DFT results

With DFT (PBEsol), we obtain for a (110) film of intermetallic KHg2 (thickness ≈ 11 Å, In substituted for the outermost Hg) a computed VBM–CBM gap of 0.00 eV.
With DFT (PBE), we obtain for the (11-20) surface of Mg2SSe (P3m1) (4.1 Å film) a surface formation energy of 0.40 J m⁻².
Calculations on Hf2SeS3 (P-3m1) with PBE+D3(BJ) (remark: doubtful) yield an εs of 34.4.
With DFT (PBEsol), we obtain for orthorhombic intermetallic Fe2Ni (No. 67) a near-Fermi-level density of states (DOS, window half-width ≈ 0.2 eV) of 1.048 states/eV per atom, a near-EF spin polarization of -6.55 % and a highest spin moment of any atom of 2.460 μ_B.
Calculations on tuite (Ca3P2O8) with DFT (PBEsol) yield a lattice constant a of 5.236 Å, a lattice parameter c of 18.58 Å, a mass density of 3.502 g/cm^3, an avg. NN distance rNN of 1.717 Å and an average distance between Ca and its 6 nearest neighbours of 2.474 Å. Experimentally, it has a = 5.258, c = 18.727 Å (γ (tuite), polycrystal, natural mineral from meteorite, synchrotron X-ray diffraction) and a density of 3.452 g/cm³ (γ (tuite structure), synthetic, X-ray density, powder X-ray diffraction).
With DFT (PBE), we obtain for N on the O site (NO) (4-fold site) in sodalite-type Ca4Al6O13 (on 1 of 26 sublattice sites) (remark: doubtful) a net spin magnetisation per cell of 1 μ_B and a highest spin moment of any atom of 0.558 μ_B.
Calculations on Hf4Sn2SiGeO16 (P-4m2) with DFT (PBEsol) yield a mass density of 7.478 g/cm^3, an avg. NN distance rNN of 1.863 Å, a lattice constant a of 6.713 Å, a lattice parameter c of 6.445 Å, an average distance between Si and its 4 nearest neighbours of 1.653 Å and an average distance between Ge and its 4 nearest neighbours of 1.762 Å.
Calculations on N on the S site (NS) (next to 3 Ti) in hexagonal titanium molybdenum sulfide TiMoS4 (No. 187) (on 1 of 16 sublattice sites) with DFT-LDA (remark: doubtful: the average over energy may be far from the value at the Fermi level itself, and can even change the other way) yield a near-Fermi-level density of states (DOS, window half-width ≈ 0.4 eV) of 0.196 states/eV per atom.